With r2SCAN+rVV10, for the best-conducting or the mean polarisation, we obtain for Li₂SnBi (No. 225) an energy of the lowest-lying plasmon mode for the most conducting or the mean polarization of 3.82 eV.
Calculations on ordered Mg₀.₅Hg₀.₅O (No. 194) (temperature: 300, bands: hse06, carriers: holes, doping: 19) with derived from HSE06 and from r2SCAN's bands fitted to HSE06's (with spin-orbit coupling) yield a theoretical band gap with SOC of 3.16 eV.
With DFT (PBEsol), we obtain for YRhH₄ (No. 63) a heat of formation of -0.60 eV per atom.
Calculations on BaBiO₂I (No. 63) with r2SCAN meta-GGA yield a theoretical electronic band gap of 3.43 eV.